V2Fe2PtNi3 in I4mm | DFT-r2SCAN | energy of formation -0.2 eV per atom
Sr2MgTe3 in P-3m1, P3m1 ordered phase, 17% dissimilar pairs | DFT (LDA) (remark: doubtful: it includes the strain energy of another functional's geometry) | energy of formation -1.4 eV per atom